Simulation summary

compound; space group; method; site magnetic moment (max.) [μ_B]; saturation magnetic polarisation J_s [T]; magnitude of the spin polarisation of the Fermi-level density of states [%]; E(lowest non-FM order) − E(FM) [meV per magnetic atom]
TaMnBe; Imma; r²SCAN; 2.48; 0.00; 0.0; -149.5